Simulation summary

## CsS3 (P-1)
rSCAN results
remark: doubtful: it includes the strain energy of another functional's geometry
E_f: -0.66 eV atom⁻¹

## Ir3Sc4(0001) slab (#166), 21.9 Å film
mBEEF results
E_vac − E_F: 2.94 eV